Simulation summary

We ran HSE06 on h-BN (at p = 3 GPa) and found that its calculated bandgap energy is 4.5 eV. In experiments on BN (hexagonal, P63/mmc) at ambient pressure, the band gap is 6.4 eV (approximate).
When tetragonal Ruddlesden-Popper Hf2Sr3O7 (ε = +2.4% along [110], all other strain components zero) is calculated with PBE, the directional harmonic mean hole mass ⟨1/mh*⟩⁻¹ is 1.443 m0, the E_strain is 5.829 meV atom⁻¹ and the uniaxial tensile stress (negative in compression) is 5.385 GPa.